r2SCAN+U gives monoclinic Ca₃Mo₂O₇ (#9) a modulus of elasticity in shear of 68 GPa and a modulus of elasticity of 177 GPa.